DFT results

crystal, space group, case, method, remark, result
AsGa3Sb2, "Imm2, No. 44", "neutral interstitial F, 30-atom cell", PBEsol, -, computed gap between filled and empty levels 0.000 eV
SSe3Sn2, "P2/m, No. 10", "Sb atom occupying a Sn lattice site (site 3 of 4), 25% Sb", RPBE+D3, -, computed gap between filled and empty levels 0.000 eV
AsLiSe2, "C2/m, No. 12", "neutral missing Se atom (6-fold site), 32-atom cell", PBE, -, computed gap between filled and empty levels 0.128 eV
N5Sc4Y, "C2/m, No. 12", "C atom occupying a N lattice site (next to 4 Sc and 2 Y), 6.67% C", r²SCAN, -, computed gap between filled and empty levels 0.000 eV
AlIn2Sb3, "P3m1, No. 156", "neutral interstitial Al, 24-atom cell", LDA, -, computed gap between filled and empty levels 0.000 eV
AlN3Sc2, "Immm, No. 71", "Hg atom occupying an Al lattice site, under -1.5% of biaxial strain in the (001) plane ({110} on the underlying cubic axes), 1 in 5", mBJ, -, computed gap between filled and empty levels 0.446 eV
AlGa3InP5, "R3m, No. 160", "neutral missing P atom (site 3 of 5), 40-atom cell", PBEsol, "doubtful: the moment doesn't fit the electron count, so bands are partly filled on this k-mesh", computed gap between filled and empty levels 0.000 eV
GeO6Si2, "C2, No. 5", "N atom occupying an O lattice site (site 2 of 3), 4.17% N", HSE06@PBE, -, computed gap between filled and empty levels 3.106 eV; net spin moment of the cell 1 μB; largest spin moment on one atom 0.295 μB
Cd3SSeTe, "P3m1, No. 156", "neutral interstitial Se, 24-atom cell", PBEsol, -, computed gap between filled and empty levels 0.125 eV
cubic Cs2I6Zr, -, "Ta atom occupying a Zr lattice site, 1 in 4", PBEsol0, doubtful, computed gap between filled and empty levels 1.960 eV
CdHgSeTe, "R3m, No. 160", "neutral antisite Te on the Se sublattice, 28-atom cell", rVV10, -, computed gap between filled and empty levels 0.000 eV
HfS8Sn3, "Cm, No. 8", "neutral interstitial Sn, 24-atom cell", PBE+D3(BJ), -, computed gap between filled and empty levels 0.000 eV
Ge7Si, "P3m1, No. 156", "Al atom occupying a Ge lattice site (site 5 of 7), 1 in 28", PBE, -, computed gap between filled and empty levels 0.000 eV
Ge4Si3Sn, "P3m1, No. 156", "neutral antisite Si on the Ge sublattice (site 5 of 8), 48-atom cell", GFN1-xTB (tight binding), -, computed gap between filled and empty levels 0.000 eV
Cd4ZnS2Te3, Cm, -, PBE, -, computed gap between filled and empty levels 0.098 eV; computed widest gap near the Fermi level 0.208 eV
BiSb3SeTe5, "Cm, No. 8", "neutral interstitial Te, 30-atom cell", HSEsol, doubtful, computed gap between filled and empty levels 0.391 eV
BaCa2OPb, "P4/mmm, No. 123", -, PBEsol, -, computed gap between filled and empty levels 0.000 eV
MoSeTe3Ti, "P3m1, No. 156", "Cl atom occupying a Te lattice site (site 1 of 3), 8.33% Cl", PBE, -, computed gap between filled and empty levels 0.000 eV
Ba3Si8Sr, "R32, No. 155", "neutral missing Si atom (site 1 of 2), 24-atom cell", PBE+D3(BJ), -, computed gap between filled and empty levels 0.000 eV
rock-salt NSc, "Fm-3m, No. 225", "C atom occupying a N lattice site, 1 in 16", r²SCAN, "doubtful: the moment doesn't fit the electron count, so bands are partly filled on this k-mesh", computed gap between filled and empty levels 0.000 eV
GeSi5, "P3m1, No. 156", "neutral missing Si atom (site 7 of 10), 36-atom cell", PBE0, "doubtful: the moment doesn't fit the electron count, so bands are partly filled on this k-mesh", computed gap between filled and empty levels 0.000 eV; net spin moment of the cell 2.5 μB; largest spin moment on one atom 0.171 μB
BiSbSeTe2, R3m, "As substituting for Se, 25% As", LDA, -, computed gap between filled and empty levels 0.000 eV
Mo2SSeTe2, "P3m1, No. 156", "P atom occupying a S lattice site, 1 in 4", PBE+D3(BJ), -, computed gap between filled and empty levels 0.000 eV
rock-salt PbSe, "Fm-3m, No. 225", "neutral interstitial Li, 32-atom cell", PBE, -, computed gap between filled and empty levels 0.000 eV